Simulation summary

According to HSE06, Ra3Ba3Sb2N2 [P-6m2, hexagonal] has a computed band gap of 1.52 eV.
At the DD-r2SCANH with spin-orbit coupling level, KMg2Zn2P3 [R-3m, rhombohedral] shows a computed band gap of 1.13 eV.